Simulation summary

compound; case; functional; remark; ¹¹⁵In quadrupolar coupling constant C_Q [MHz]
reduced-density amorphous InGaZnO4 (ρ = 5.53 g cm⁻³); "In atom (bonded to 6 O; 3.54 Å from the defect) at an O vacancy holding two H (charge +2; as one H on metal and a hydroxyl; the missing O was bonded to 3 In and 1 Ga; nearest metals Ga at 1.9 Å, In at 2.3 Å, In at 2.4 Å, In at 2.6 Å and In at 3.5 Å)"; HSE06 on r2SCAN geometries; "such values missed their lab check, which had only other elements; a learned potential made the glass; includes a lasting rearrangement of the glass; the sign means little, as η is near 1"; 219